* monoclinic Cd3ZnS2Te2 in Pm: DFT-PBE average nearest-neighbor distance around Te (CN = 4) 2.783 Å